First-principles data

crystal & system & method & remark & net s spin on the atom (in its PAW sphere) [electrons] & net p spin on the atom (in its PAW sphere) [electrons] & net d spin on the atom (in its PAW sphere) [electrons] \\
\hline
amorphous InGaZnO4 & In atom (neighbours O at 2.09, 2.10, 2.18, 2.18 and 2.21 Å; nearest metal Zn at 3.26 Å; 4.86 Å from the defect) at an O vacancy (charge +1; the missing O was bonded to 2 In and 1 Ga; nearest metals In at 2.1 Å, In at 2.2 Å, Ga at 3.0 Å, In at 3.2 Å and Ga at 3.5 Å) & r2SCAN & a learned potential made the glass; it may ionize in a larger cell; this form is never the stable one in HSE06 & 0.008 & 0.004 & 0.001 \\